Simulation summary

HgSb4S8 (C2/c); SCAN; formation energy -0.23 eV per atom